DFT results

* NdS (space group Fm-3m): DFT-r2SCAN Im ε_inter at ħω = 3 eV 0.69, Im ε_inter at ħω = 5 eV 4.3